First-principles data

With r2SCAN on HSE06 geometries, we obtain for the V(O)–Si(Zr) complex in monoclinic ZrO2 in #14 (charge -1, spin 1/2, on the O site with 3 Zr at a mean 2.09 Å, about C1 symmetry, nucleus: Zr with 6 O at 2.03 to 2.20 Å, 3.45 Å from the atom with the most spin) a quadrupole coupling eQVzz/h of ⁹¹Zr of -67.5 MHz and a net spin on the atom (in its Voronoi cell) of 0.033 electrons.